Computed values

Q: What does r2SCAN on r2SCAN+rVV10 geometries give for a Si atom (in Cl5Si2; bonded to 3 Cl and Si) of reacted Si2Cl6 (split into Cl5Si2 (on Si) and Cl (on Si)) on bare (100)-oriented silicon surface with asymmetric dimers in a primitive (2×2) pattern (coverage 0.85 per nm²) (remark: other products may be lower)?
A: The Bader charge on Si in the ground state is 2.05 e, the final-state Bader charge of Si, including the core-hole charge is 1.34 e and the change in adsorbate Bader electron population from the ground state to the core-hole state (overestimates electron transfer) is 0.39.

Q: What does r2SCAN on r2SCAN+rVV10 geometries give for a Si atom (in Cl4H2NSi2; bonded to 3 Cl and Si) of the adsorbed product of the step O-Si(SiCl3)Cl2* + NH3 → O-Si(SiCl3)Cl(NH2)* + HCl (earlier: Si2Cl6 binds at O-H and loses Cl as HCl; SiCl3 = trichlorosilyl) on α-cristobalite SiO2(101) surface with 4.9 single silanol groups per nm² (coverage 0.61 per nm²) (remark: the product may have lower forms)?
A: The Bader charge on Si in the ground state is 1.97 e, the final-state Bader charge of Si, including the core-hole charge is 1.35 e and the change in adsorbate Bader electron population from the ground state to the core-hole state (overestimates electron transfer) is 0.08.

Task: estimate the r2SCAN on r2SCAN+rVV10 geometries result for a surface Si atom (bonded to 3 N, and to Cl of the adsorbate; 0.3 Å below the adsorbate-free surface's top heavy atom) beside intact adsorbed HCl on bare β-Si3N4 (0001) surface (coverage 0.67 per nm²) (remark: the surface is metastable, as it has a lower form; at best metastable, as a reacted form is lower).
Answer: Bader charge on Si in the ground state 2.97 e and final-state Bader charge of Si, including the core-hole charge 2.75 e

Q: What does r2SCAN give for the O_C–B_C pair in 4H-SiC [P6_3mc] (4H polytype, charge -1, on the C site with 4 Si at 1.89 Å, atom: Si with 2 C at 1.88 to 1.89 Å and 1 B at 1.99 Å, 2.0 Å from the defect)?
A: The ground-state Bader charge of Si is 1.87 e and the Bader charge difference Δq of Si (defective minus pristine crystal) is -0.86 e.

Q: What does r2SCAN on r2SCAN+rVV10 geometries give for a surface Si atom (bonded to 4 Ni and Si, and to F of the adsorbate; 0.1 Å above the adsorbate-free surface's top heavy atom; one of 2 alike) beside intact adsorbed MoF6 on clean NiSi(010) (Pnma setting, b the shortest axis) (coverage 0.89 per nm²) (remark: the thin slab distorts; the surface is metastable, as it has a lower form; partly dissociated, with a bond stretched by over 18%; at best metastable, as a reacted form is lower)?
A: The Bader charge on Si in the ground state is 0.95 e and the final-state Bader charge of Si, including the core-hole charge is 0.30 e.

Task: estimate the r2SCAN on r2SCAN+rVV10 geometries result for a surface Si atom (bonded to 3 Co and 3 Si, and to F of the adsorbate; 0.1 Å below the adsorbate-free surface's top heavy atom; one of 2 alike) beside reacted XeF2 (split into Xe (with no bond to the surface) and 2 × F (on Si)) on bare CoSi2(111), ending in a Si-Co-Si trilayer (coverage 0.91 per nm²) (remark: other products may be lower).
Answer: Bader charge on Si in the ground state 1.18 e and final-state Bader charge of Si, including the core-hole charge 0.40 e

Q: What does r2SCAN on r2SCAN+rVV10 geometries give for a surface Si atom (bonded to Si and 4 Ti, and to Al of the adsorbate; 0.2 Å below the adsorbate-free surface's top heavy atom) beside reacted AlCl3 (inserted into a surface bond) on clean C54-TiSi2(001) (coverage 0.64 per nm²) (remark: the thin slab distorts; the surface is metastable, as it has a lower form; other products may be lower)?
A: The Bader charge on Si in the ground state is -0.87 e and the final-state Bader charge of Si, including the core-hole charge is -1.40 e.

Task: estimate the r2SCAN on r2SCAN+rVV10 geometries result for a Si atom (in C3H9Si; bonded to 3 C, and to O of the surface) of the adsorbed product of the step O-H* + SiMe3(NMe2) → O-SiMe3* + HNMe2 on AlN(10-10) fully covered with Al-OH and N-H groups (one OH per top Al, one H per top N) (coverage 1.08 per nm²) (remark: the surface is metastable, as it has a lower form; the product may have lower forms).
Answer: Bader charge on Si in the ground state 2.91 e, final-state Bader charge of Si, including the core-hole charge 2.28 e and change in adsorbate Bader electron population from the ground state to the core-hole state (overestimates electron transfer) 0.22